Calculated properties

[r²SCAN] LaNi6Cu6 (space group C2/m, #12), neutral Cu vacancy (VCu) (site 3 of 3), supercell size: 26 atoms: electronic density of states near the Fermi level (within about 0.4 eV) = 0.834 states/eV per atom
[N12] Mn2CoAl (space group F-43m, #216), Mn-site Ag (AgMn) (next to 4 Al and 4 Mn), dopant: Ag, 6.25% (remark: doubtful: the moment doesn't fit the electron count, so bands are partly filled on this k-mesh): total magnetic moment per cell = 20.17 μB, largest atomic spin magnetic moment = 2.337 μB
[PBEsol+DMFT] Ba2CrO3F (space group P4/nmm, #129), (100) surface plane, 5.9 Å thick: maximum PM-phase persistent d-shell moment = 2.914 μB, maximum instantaneous local moment of a d shell = 3.043 μB
[HSE06] Sc3In7 (space group P-1, #2): electronic density of states near the Fermi level (within about 0.4 eV) = 0.425 states/eV per atom
[PBEsol] MnAl2Si (space group P63/mmc, #194), Al-site Fe (FeAl), site fraction 1/16: electronic density of states near the Fermi level (within about 0.4 eV) = 0.521 states/eV per atom, spin polarization around the Fermi energy = -3.40 %, total magnetic moment per cell = 3.539 μB, largest atomic spin magnetic moment = 2.070 μB
[LDA] Bi2AsS (space group R-3m), (11-20) surface, 8.0 Å film (remark: doubtful: it includes the strain energy of another functional's geometry): surface formation energy = 0.49 J m⁻²
[SevenNet-l3i5 (machine-learned potential)] ZrRu2Sn (space group Fm-3m, #225), Sn-site Si (SiSn), site fraction 1/8: energy of substitution = -0.05 eV
[r²SCAN] Sc2HfTiIr3 (space group Cm, #8): volume = 18.3 A^3/atom